First-principles data

formula  space group  functional  remark  result
HfSSe on MoTeS  -  HSE06 with r2SCAN's spin-orbit shift  -  theoretical lower sheet's gap 1.49 eV; theoretical upper sheet's gap 1.41 eV
In2Si2O7(110)/Si(111) heterojunction  -  r2SCAN+rVV10 with HSE06 band edges  -  valence offset (film less substrate) -3.74 eV; conduction offset (film less substrate) -0.0808 eV
AlN(11-20)/PdF4(100) heterojunction  -  r2SCAN+rVV10 with HSE06 band edges  -  valence offset (film less substrate) 0.349 eV; conduction offset (film less substrate) 3.04 eV
Sr3Ru on a-ZrO2  -  DFT (r2SCAN)  a learned potential made the glass; this method failed a lab check: effective work function on HfO₂  effective work function 3.56 eV
TeO3(10-11)/HgCdO2(11-1) heterojunction  -  r2SCAN+rVV10 with HSE06 band edges  -  valence offset (film less substrate) -2.09 eV; conduction offset (film less substrate) -0.794 eV
Bi2O3(010) covered by cubic ZnS(110)  -  r2SCAN+rVV10  -  work of separation 0.619 J/m²; shortest distance across 1.97 Å; interface dipole 1.22 eV
1L-Mo0.25W0.75Te2/1L-MoS2  -  HSE06 with r2SCAN's spin-orbit shift  -  theoretical lower sheet's gap 2.07 eV; theoretical upper sheet's gap 1.22 eV
Si(111) covered by CaZnF4(112), lattice match 2  -  r2SCAN+rVV10  -  shortest distance across 1.67 Å
ZrNi2Si3  I4/mmm  r2SCAN+rVV10  -  work of adhesion to Cu(111) by r2SCAN+rVV10 3.55 J/m²; energy of the interface with Cu(111) by r2SCAN+rVV10 0.59 J/m²; wetting ratio with Cu(111) by r2SCAN+rVV10 0.95
1L-Mo0.5W0.5Se2/1L-MoSe2  -  r2SCAN+rVV10 with HSE06 band edges  -  electron barrier from the lower sheet into the upper 0.157 eV
MoSe2(0001) covered by Na2S(111), lattice match 2  -  r2SCAN+rVV10  -  work of separation 0.281 J/m²; shortest distance across 2.98 Å; interface dipole -0.694 eV
BiCa on amorphous Al2O3  -  DFT (r2SCAN)  a learned potential made the glass  work function of the parted electrode 2.71 eV; unrelaxed work of separation 1.52 J/m²
Ba3MgNb2O9(01-11)/BaSnO3(100) heterojunction  -  r2SCAN+rVV10 with HSE06 band edges  -  valence offset (film less substrate) -0.0500 eV; conduction offset (film less substrate) 1.62 eV
BaMoO4(101)/MgSiN2(010) heterojunction  -  r2SCAN+rVV10 with HSE06 band edges  -  valence offset (film less substrate) -2.83 eV; conduction offset (film less substrate) -2.90 eV
Ba3SiO5(110) covered by ZnGeN2(010)  -  r2SCAN+rVV10  -  work of separation 1.89 J/m²; shortest distance across 1.84 Å; interface dipole 3.50 eV
RbLaS2(10-14)/Si(110) heterojunction  -  r2SCAN+rVV10 with HSE06 band edges  -  valence offset (film less substrate) -2.04 eV; conduction offset (film less substrate) 0.275 eV